Simulation summary

| compound | symmetry | case | method | remark | result |
|---|---|---|---|---|---|
| tetragonal germanium dioxide | - | As–vacancy defect pair (As_Ge–v_Ge), charge -2, spin 1/2, about C1 symmetry, nucleus: Ge with 6 O at 1.74 to 1.97 Å, 1.91 Å from the atom with the most spin | PBEsol on HSE06 geometries | the isotropic part lacks core polarization | isotropic ⁷³Ge hyperfine constant 11.8 MHz; uniaxial part (A∥ − A_iso)/2 of the Ge-73 hyperfine tensor 0.22 MHz |
| ZnInGaO4 | R3m | Au on Ga's site, ordered model, neutral | HSE06 (partly with r²SCAN force constants) + T-matrix | not checked against measurements; the real, disordered material conducts heat much less well | frequency of the lowest phonon-scattering resonance, sharp or broad, determined from scattering phase shifts 1.7 THz |
| substrate-free TiO2 film (tetragonal rutile, P42/mnm) with (110) orientation and 6 layers of cations | - | 2×1 cell, bare, doped with 2 Lu for Ti and 1 O vacancy per 38 Å² cell, dopants in the middle layers | r²SCAN on r²SCAN+rVV10 geometries | not checked against measurements | solution energy (taking up bixbyite Lu2O3 and giving off rutile TiO2) 1.214 eV per Lu; abs. change in face-to-face E_vac offset (doped vs. undoped) 0.91 eV |
| a-InZnO (In:Zn = 1:3) | - | Zn atom (bonded to 4 O at 1.91 to 2.02 Å), defect-free, quenched sample 7 | HSE06 on r²SCAN geometries | such values missed their lab check; a learned potential made the glass | nuclear quadrupole coupling constant C_Q of ⁶⁷Zn -15.2 MHz |
| Mg3CdTe4 | P-43m | Pt on Cd's site, an ordered alloy | HSE06 | - | r_min(Pt–Te), charge state q = +1 2.65 angstrom; Pt off-site displacement, q = +1 0.02 angstrom; r_min(Pt–Te), charge state q = 0 2.65 angstrom; Pt off-site displacement, q = 0 0.26 angstrom; r_min(Pt–Te), charge state q = -1 2.68 angstrom; Pt off-site displacement, q = -1 0.04 angstrom |
| rutile GeO2 (P42/mnm) with Ti at 6.25% of the Ge positions and a dopant density of 2.2 × 10²¹ /cm³ | - | periodic array of neutral dopants, at the undoped r2SCAN lattice, no spin-orbit coupling | HSE06 on r²SCAN geometries | not checked against measurements | E_V(doped) − E_V(undoped) with the host cores aligned 0.003 eV; fraction of spectral weight preserved at the valence band edge 100 %; atom-projected weight of Ti at the valence band edge E_V 0.1 %; ΔE_C on doping (host-core aligned) 0.261 eV; conduction-band-edge spectral weight after doping 65 %; projection of the CBM state onto Ti 23 % |
| amorphous indium gallium zinc oxide with an atomic ratio of In:Ga:Zn = 2:1:3 | - | O atom (bonded to 1 In and 3 Zn; 3.21 Å from the defect) at an O vacancy (charge 0; the missing O was bonded to 2 In and 2 Zn; nearest metals In at 1.6 Å, Zn at 1.8 Å, In at 2.3 Å, Zn at 2.5 Å and Zn at 3.4 Å) | r2SCAN | such values missed their lab check; a learned potential made the glass; the sign means little, as η is near 1 | C_Q(¹⁷O) -1.87 MHz; EFG asymmetry parameter η 0.93 |
| bare monoclinic ZrO2(-111) | - | ordered monolayer of the alcohol C8H18O (R-OH → RO* + H*, R = octyl, H* on a surface anion) | rev-vdW-DF2 | this kind of calculation missed its lab check; at one density or more, protons moved, so the layer isn't quite the equation's product | surface density that minimises the energy per molecule, of the two values 2.25 and 4.51 2.25 molecules/nm² |
| (101) surface of α-cristobalite SiO2 with 4.9 Q³ silanols/nm² | - | band of the bend of OH bonded to Si (mixed with the Si-O stretch of OH bonded to Si; the 4th highest in wavenumber of 4 such; one mode per cell) at the reacting site after the step O-H* + Si(nPr)(OMe)3 → O-Si(nPr)(OMe)2* + MeOH, 1.6 nm² cell | r²SCAN+rVV10 | the product may have lower forms | weight of the assigned motion in the band 30 % |
| CCHCO/Pt(111) | - | - | rev-vdW-DF2 | - | adsorbate net charge from Bader charge analysis -0.23 e; ΔΦ (after minus before adsorption) at one adsorbate per 1.29 nm² -0.07 eV; highest adsorbate normal-mode frequency (harmonic approximation) 3045 cm⁻¹ |
| amorphous In-Zn oxide (In:Zn = 1:2) | - | O atom (bonded to 4 Zn at 1.97 to 2.03 Å), defect-free, quenched sample 4 | r2SCAN | such values missed their lab check; a learned potential made the glass | C_Q(¹⁷O) -2.30 MHz; EFG asymmetry parameter η 0.71 |
| hydroxylated (1-102) face of α-Al2O3 with 4.1 singly coordinated and 4.1 multiply coordinated OH groups per nm² | - | band of the symmetric Si-C stretch of CH3 bonded to Si (one mode per cell) at the reacting site after the step O-H* + SiMe3(NMe2) → O-SiMe3* + HNMe2, 1.2 nm² cell | r²SCAN+rVV10 | such values missed their lab check in r2SCAN+rVV10; the product may have lower forms | vibrational frequency in the harmonic approximation 634 cm⁻¹ |
| divanadium nitride (V2N) | #162 | vacancy-assisted Au migration, on V's site, paired with a vacancy of V | optB86b-vdW on r²SCAN geometries | not checked against measurements; the host rearranges differently round the pair and the lone vacancy | impurity–vacancy binding energy (positive if attractive) 1.06 eV |
| gaseous AsH2Cl | - | name: chloroarsine | binary-encounter-Bethe (BEB) theory on G0W0 levels//ωB97X-D3(BJ) | not checked against measurements | Maxwellian-averaged ionization rate coefficient at an electron temperature of 2 eV 2.2e-16 m³/s; Maxwellian-averaged ionization rate coefficient at an electron temperature of 3 eV 1.9e-15 m³/s; Maxwellian-averaged ionization rate coefficient at an electron temperature of 5 eV 1.3e-14 m³/s; Maxwellian-averaged ionization rate coefficient at an electron temperature of 10 eV 6.5e-14 m³/s |
| amorphous indium gallium zinc oxide with an atomic ratio of In:Ga:Zn = 3:2:1 | - | O atom (bonded to 1 In, 2 Ga and 1 Zn at 1.88 to 2.22 Å), defect-free, quenched sample 4 | r2SCAN | such values missed their lab check; a learned potential made the glass | C_Q(¹⁷O) 2.75 MHz; EFG asymmetry parameter η 0.55 |
| scission of the Si-N bond of Si(NHSiH3)2(NH2)-NH2 (a Si3N4 model cluster) by H2PO4⁻ in aqueous solution | - | 3 further explicit waters, etchant at 1 mol/L, associative path | LC-ωPBE-D3(BJ)/SMD//B3LYP-D4 | this method missed its lab check; ωB97M-V's Si-N barriers are far below those from measured etch rates | Gibbs energy of activation at 25 °C taken as the largest increase from the reactants or any preceding minimum 25.5 kJ/mol; log10 of the Eyring rate constant per bond (s⁻¹) at 25 °C and 1 M etchant 8.3 |
| CHCHCHC* → CHCHCC* + H* step on a η2-CuAl(001) slab with Al/Cu termination, Miller indices referred to axes b < c < a | - | - | r²SCAN+rVV10//rev-vdW-DF2 | the same calculation in rev-vdW-DF2 missed its lab check | E_TS − E_IS, with the adsorbed reactant as initial state 1.72 eV |
| aqueous reaction H3PO4 + Zn(OH)(SH)(H2O)2 → Zn(OH)(OP(O)(OH)2)(H2O)2 + H2S | - | undissociated molecules at 1 mol/L in pure water, no explicit solvent | DLPNO-CCSD(T)/CBS//B3LYP-D4 plus ωB97M-V/SMD solvation | checked against only a few measurements | ΔG_rxn at 25 °C -22.3 kJ/mol |
| C2H2 on Si-terminated ZrSi2(021) (cell axes c < a < b) | - | - | optB88-vdW//rev-vdW-DF2 | the same calculation in rev-vdW-DF2 missed its lab check on binding energies | harmonic-oscillator adsorption free energy at 10 Pa, 200 °C -1.17 eV; harmonic-oscillator adsorption free energy at 10 Pa, 300 °C -0.91 eV; harmonic-oscillator adsorption free energy at 10 Pa, 400 °C -0.65 eV |
| O dangling bond (backed by one Si) with added OH near the interface of SiO2 on Si0.75Ge0.25(001) strained to Si | - | 5.4 Å into the amorphous SiO2 from interface 1 | HISS | one site in one model; the site was built around H, so may be tight; a lower structure may be missing; not checked against measurements | energy released on binding a free OH radical, E_F at the VBM of Si0.75Ge0.25 1.88 eV; E_bind (gas-phase OH radical reference, >0 = bound), E_F at midgap of Si0.75Ge0.25 1.29 eV; binding energy of OH (positive for bound) referenced to the free OH radical, E_F at the conduction-band minimum of Si0.75Ge0.25 0.70 eV |
| gas-phase dissociative ionization e⁻ + GaMe2(NMe2) → GaMe2 + NMe2⁺ (rearranged) + 2 e⁻ | - | - | CCSD(T)//ωB97X-D3(BJ) | not checked against measurements | thermochemical threshold at 0 K 9.31 eV |
| aqueous reaction of the H2PO4⁻ ion with Ti(OH)3-NHTi(OH)3 (a model cluster for the oxidised surface of titanium nitride) that breaks the Ti–N bond | - | 3 further explicit waters, etchant at 1 mol/L, a path on which the metal first binds the new group | ωB97M-V/SMD//B3LYP-D4 | this method missed its lab check; a lower path may exist; another path, with a much lower barrier, may be taken instead; the metal has fewer neighbors than in many solids, so may react far more easily than its film; the metal may hold too few waters; ωB97M-V's barriers on metals are below measured ones; forms with a further bridge, which can be much lower, were left out | log10 of the Eyring rate constant per bond (s⁻¹) at 25 °C and 1 M etchant 6.4 |
| wurtzite gallium nitride | #186 | In–Mg defect pair (In_Ga–Mg_Ga), charge 0, spin 1/2, about C1 symmetry, nucleus: N with 3 Ga at 1.91 Å and 1 Mg at 2.05 Å, with the most spin | r²SCAN on HSE06 geometries | may not be the lowest state of this charge; the cell is far too small for this state; sensitive to the k-mesh; in a test radical the isotropic part was over 25% off the all-electron value | ¹⁴N Fermi contact hyperfine constant 3.21 MHz; ¹⁴N anisotropic hyperfine constant b (A∥ = a + 2b) 3.04 MHz |
| aqueous etch step in which HF2⁻ breaks the Si-O bond of the Si(CH2Cl)(CH3)2-OSiH3 cluster (a model for a silylated oxide or low-k layer) | - | 3 further explicit waters, etchant at 1 mol/L, associative path | ωB97M-V/SMD//B3LYP-D4 | this method missed its lab check | ΔE‡_elec(gas) contribution to ΔG‡ (25 °C) -27.4 kJ/mol; implicit-solvent correction to the activation free energy at 25 °C 44.6 kJ/mol; ΔZPE term of the free-energy barrier ΔG‡ at 25 °C 4.9 kJ/mol; thermal enthalpy term in the activation free energy at 25 °C 0.7 kJ/mol; −TΔ‡S (25 °C) 52.5 kJ/mol |
| NH2 on GaAs(110) with OH on all top Ga sites and H on all top As sites, one per site | - | coverage 0.74 per nm², intact | HSE06-D3//r²SCAN+rVV10 | not checked against measurements; the surface is metastable, as it has a lower form; at best metastable, as a reacted form is lower in r2SCAN+rVV10; a bond of the surface opens | electronic adsorption energy ΔE_ads, exothermic negative -1.01 eV |
| the aqueous cleavage of the Si-C bond of SiF3-CH3 (a cluster model of a low-k organosilicate) by water | - | 1 further explicit water, in pure water, associative path | r²SCAN-D4/SMD//B3LYP-D4 | this method missed its lab check; a structure keeps a stray imaginary mode | first transition-state free energy referenced to the reactants at infinite separation (silicon–oxygen bond formation, 25 °C) 32.6 kJ/mol |
| PZT 50/50 (Pb2ZrTiO6) | #160 | substitutional Ni impurity at the Ti site | G0W0@r²SCAN + r²SCAN relaxation energies | less sure for a partly filled d or f shell; a charge may not be stable; the host's gap is unsure; not converged with the cell's size; not checked against measurements | (0/-1) acceptor level above the valence band 1.27 eV |
| N on Si's site with added H near the interface of nitrided SiO2 on Si(001) | - | 2.6 Å into the Si from interface 1 | TASK | one site in one model; one charge is only metastable; includes a wider rearrangement of the stack; the same calculation in HSE06 missed its lab check | defect level (-1/-2) above E_V of silicon 1.36 eV |
| single interstitial Pd atom in a-Ta50C25N25 | - | relaxed from the largest voids, mean over sites | RPBE on r²SCAN geometries | the same calculation in r2SCAN missed its lab check; a learned potential made the glass; the glass settled further at some sites; single hops understate the barrier to diffusion | single-hop diffusion barrier, easiest hop 1.64 eV; saddle-point solution energy of the lowest-barrier hop vs. bulk Pd 2.10 eV |
| bilayer of H-WSTe (S-W-Te from the bottom) on H-WSTe (Te-W-S from the bottom) in AbA BaB stacking | - | sites lettered from the bottom, anions in capitals | optB86b-vdW | not checked against measurements | interlayer C-mode frequency (rigid-layer approximation) 13.1 cm⁻¹; layer-breathing mode (LBM) frequency for rigid layers 27.1 cm⁻¹ |
| amorphous indium gallium zinc oxide with an atomic ratio of In:Ga:Zn = 5:1:3 | - | Zn atom (bonded to 5 O; 2.38 Å from the defect) at interstitial H (charge +1; as a hydroxyl; nearest metals Zn at 2.4 Å, Ga at 2.4 Å, In at 2.4 Å, In at 2.5 Å and Zn at 2.6 Å) | r2SCAN | such values missed their lab check; a learned potential made the glass; the sign means little, as η is near 1 | nuclear quadrupole coupling constant C_Q of ⁶⁷Zn -20.8 MHz; EFG asymmetry parameter η 0.99 |
| H_i at the Si3N4/GaN interface for both polarities of GaN | - | 5.0 Å into the amorphous Si3N4 from interface 1, the Ga face, (0001), of GaN against Si3N4, bonded to 1 N at charge +1, bonded to 1 Si at charge -1 | HSE06 | one site in one model; its depth differs with its charge; this method missed its lab check; includes rebonding | mass-weighted distortion ΔQ (+1/-1) 5.4 amu^½ Å |